Computed values

* tetragonal AgCu (P4/nmm), (001) surface plane, slab thickness = 21.5 Å: r2SCAN meta-GGA density of states within about 0.2 eV of the Fermi energy 0.280 states/eV per atom
* monoclinic Co4SiGe3 (Cm), (010) surface plane, slab thickness = 3.6 Å: DFT (PBE) density of states within about 0.2 eV of the Fermi energy 0.857 states/eV per atom